According to Stillinger-Weber (force field), CdS$_2$Se$_4$Zn$_5$ (space group P1) has a bulk modulus of 73 GPa.
According to MACE-MPA-0 (machine-learned potential), Co$_4$Mn$_3$Pt (space group R3m) has a bulk modulus of 88 GPa.
At the PET-MAD-S 1.6 (machine-learned potential) level, AuMgRbTe$_2$ (space group Cmme) shows a bulk modulus of 18 GPa.
At the GGA-PBEsol level, ZnSc2O (space group R-3m) shows a bulk modulus of 108 GPa.
According to PET-MAD-S 1.6 (machine-learned potential), TaAgZn6 (space group P4/mmm) has a bulk modulus of 105 GPa.
According to GGA-PBEsol, Al$_6$NiRh$_5$ (space group Cmmm) has a bulk modulus of 204 GPa.
At the BEEF-vdW level, GeO$_4$Ru (space group Cmmm) shows a bulk modulus of 207 GPa.
According to vdW-DF2, iron diboride (FeB$_2$) (space group P6/mmm) (remark: doubtful: it relaxed to a cell whose proportions differ from the given one's by over 8%) has a bulk modulus of 216 GPa.
According to r²SCAN, FeNi$_2$Rh (space group P4/mmm) has a bulk modulus of 218 GPa.
At the SevenNet-0 (machine-learned potential) level, ZrNi2Cu (space group I4/mmm) shows a bulk modulus of 156 GPa.
According to MACE-MPA-0 (machine-learned potential), Al$_5$Co$_2$Ti (space group P2/m) has a bulk modulus of 131 GPa.
At the GGA-PBEsol level, CdS (space group P42/mnm) shows a bulk modulus of 56 GPa. Experiment gives CdS (hexagonal, P63mc) a bulk modulus of 59 GPa (polycrystal, 293 K).
At the MACE-MPA-0 (machine-learned potential) level, ZrCu2Pb (space group P63/mmc) shows a bulk modulus of 105 GPa.
At the PET-OMat-S (machine-learned potential) level, NiSi$_4$Zr$_4$ (space group C2/m) shows a bulk modulus of 140 GPa.
At the PET-OMat-S+D3(BJ) (machine-learned potential) level, AlGa$_2$In$_2$Sb$_5$ (space group C222$_1$) shows a bulk modulus of 47 GPa.
At the MACE-MPA-0 (machine-learned potential) level, Al$_4$As$_4$TeZn (space group R3m) (same cell size and shape as ZnAl$_4$As$_4$Se) shows a bulk modulus of 89 GPa.
According to r²SCAN, AuCs$_5$O$_2$Se (space group P4/mmm) has a bulk modulus of 21 GPa.
According to HSEsol, Ga$_2$RuZr$_6$ (space group P$\bar{6}$2m) has a bulk modulus of 123 GPa.
At the GGA-PBEsol level, AlC$_2$GeTi$_4$ (space group P$\bar{6}$m2) shows a bulk modulus of 156 GPa.
At the SevenNet-0 (machine-learned potential) level, C$_3$Ge$_5$Si$_4$ (space group Pm) shows a bulk modulus of 62 GPa.
At the PET-OMAD-S+D3(BJ) (machine-learned potential) level, ordered In$_{0.8}$Ga$_{0.2}$N (space group I$\bar{4}$m2) shows a bulk modulus of 145 GPa.
According to PET-OMat-S (machine-learned potential), Au$_6$NiTa (space group P4/mmm) has a bulk modulus of 148 GPa.
According to SG4, BiHInRb (space group P3m1) (same cell size and shape as RbGaBiH) has a bulk modulus of 31 GPa.
At the PET-OMat-S (machine-learned potential) level, Co$_3$Fe$_2$Mn$_5$ (space group P4/mmm) shows a bulk modulus of 176 GPa.